First-principles data

a freestanding (001)-oriented tetragonal HfO2 (P42/nmc) thin film with a thickness of 6 cation layers (indexed in a 3.6 × 3.6 × 5.2 Å basis, double-sided HCl adsorption, 1 per side per 25 Å² cell) was studied in r²SCAN+rVV10 (remark: not checked against measurements; the film left that phase as it relaxed, and what it became depends on the search; sensitive to the arrangement of H), where its mean bond length of Cl bound to 1 cation (at the face with the lower vacuum level) equals 2.44 Å, its mean Bader charge of Cl bound to 1 cation (at the face with the lower vacuum level) equals -0.68 e, its ⟨M–O⟩ bond length of 2-coordinated O at the lower-vacuum-level termination equals 1.96 Å, its average Bader charge of O bonded to 2 cations at the surface with the lower vacuum level equals -1.25 e, its ⟨M–O⟩ bond length of 3-coordinated O at the lower-vacuum-level termination equals 2.04 Å and its average Bader charge of O bonded to 3 cations at the surface with the lower vacuum level equals -1.28 e.

a vacuum-separated Hf0.5Zr0.5O2 (111) slab containing 5 cation planes and constructed from the non-centrosymmetric orthorhombic structure (space group Pca2_1) (polar axis: c, ordering: alternate Hf and Zr planes, adsorbate loading per face: 1 HCl per 45 Å²) was studied in r²SCAN+rVV10 (remark: not checked against measurements), where its mean bond length of Cl bound to 1 cation (at the polarization's positive face) equals 2.47 Å, its mean Bader charge of Cl bound to 1 cation (at the polarization's positive face) equals -0.69 e, its mean cation–O bond length for 2-coordinate O on the positively polarized surface equals 2.07 Å, its mean net Bader charge of O coordinated to 2 metal atoms at the positive polar face equals -1.31 e, its mean cation–O bond length for 3-coordinate O on the positively polarized surface equals 2.12 Å and its mean net Bader charge of O coordinated to 3 metal atoms at the positive polar face equals -1.32 e.